crystal; system; functional; r(Cr–N_amine) [Å]; r_min(Cr–O_water) [Å]; largest Cr–Ow bond distance [Å]
[Cr(C₂H₈N₂)(H₂O)₄]³⁺ dissolved in water; "octahedral, quartet, ligand bound by 2 amine N; ligand, in any protonation state: ethylenediamine"; B3LYP-D4/C-PCM with no outer waters; 2.053; 2.008; 2.031